Compound	Symmetry	System	Theory	Remark	Result
SiCl2F2* → SiClF2* + Cl* on the Ni/Si-terminated NiSi(010) surface (lattice parameters b < a < c)	-	-	harmonic transition-state theory on rev-vdW-DF2	this method missed its lab check on barriers	log10 k_fwd (s⁻¹) at 200 °C 7.8; log10 k_fwd (s⁻¹) at 300 °C 8.5; log10 k_fwd (s⁻¹) at 400 °C 9.1; log10 kb (s⁻¹ per site, unit coverages) at 300 °C -0.6; log10 of the reactive sticking probability at 300 °C -5.1
wurtzite AlN	P63mc	C on N's site next to interstitial H, charge +1, Cs symmetry, local vibrational mode: the 2nd highest of 2, a bend or wag of H across its bond to C	DFT-r2SCAN	may lie within the host's longitudinal optical band	harmonic wavenumber ν̃ 918 cm-1
monoclinic-phase HfO2 (-111), bare prior to replacing O with 2 F (1.5 per square nanometre)	-	recoil ejection of HfF from the surface, outward-normal kick to the whole HfF group incl. shared ligands, 6 Hf-O and 1 F-Hf bonds to the surface, Hf 1.93 Å below the highest atom, 1.31 nm² cell, 0 K, one trajectory, 25.41 eV recoil, departing fragment = kicked atoms plus ligands that stayed on them, minus any that broke away	r2SCAN molecular dynamics	-	perpendicular kinetic energy of the ejecting fragment, t = 10.3 fs 23.63 eV; perpendicular kinetic energy of the ejecting fragment, t = 21.68 fs 20.54 eV; perpendicular kinetic energy of the ejecting fragment, t = 33.74 fs 17.63 eV; perpendicular kinetic energy of the ejecting fragment, t = 46.84 fs 14.80 eV; perpendicular kinetic energy of the ejecting fragment, t = 59.18 fs 12.67 eV; perpendicular kinetic energy of the ejecting fragment, t = 73.9 fs 10.44 eV
As-site-doped BAs (F-43m) with 5.7×10²⁰ Ge atoms per cm³ (1.56% of that sublattice)	-	periodic neutral impurities, r2SCAN lattice of the undoped host, spin-orbit coupling neglected	TASK on r2SCAN geometries	the same calculation in HSE06 missed its lab check	optical effective mass m*_opt (undoped host, rigid bands, same hole concentration) 0.292 m₀; unscreened free-carrier plasma energy from rigid emptying of the undoped host's valence bands to the same hole concentration 1.64 eV
germanium (100)-(2×1) surface, dimer dangling bonds each saturated by one H	-	reaction Ge-H* + ZrCl4 → Ge-ZrCl3* + HCl (ligand exchange on a hydrogen-ended surface), lateral cell area of 1.28 nm²	ωB97M-V//r2SCAN+rVV10	not checked against measurements	reactant adsorption energy (negative if bound) -0.69 eV; energy change on going from the separated reactants to the separated products 1.08 eV; energy of the adsorbed products relative to the separated reactants, before desorption 0.67 eV; desorption energy of the gaseous product 0.41 eV
cubic CdTe	No. 216	silver interstitial at the Te-core 30-degree Shockley partial, Burgers vector 1/6⟨112⟩ on the (111) glide plane, line ∥ ⟨110⟩, lowest core energy found, defect spacing 18.5 Å along the line	HSE06 on r2SCAN geometries	the same calculation in r2SCAN missed its lab check in Si; includes the potential of a charged line, which depends on the cell	segregation energy to the dislocation for charge state +1, sign chosen so that positive means attraction 1.16 eV
orthorhombic MoN	No. 62	palladium-for-molybdenum substitution, element-rich limits at μi = μi(pure element) or where a vacancy formation energy reaches zero, other compounds neglected	optB86b-vdW on r2SCAN geometries	not checked against measurements; the perfect host can distort, which makes this less sure	solution energy of Pd under Mo-rich conditions, relative to bulk Pd 2.93 eV; solution energy of Pd under N-rich conditions, relative to bulk Pd 1.85 eV
layered hexagonal (held flat) AlN with Be on 8.33% of the cation sites and Hf on 8.33% of the cation sites	-	stress-free, one quasi-random Al40Be4Hf4N48 cell	DFT-PBEsol	not checked against measurements	energy above the wurtzite phase 142.5 meV per formula unit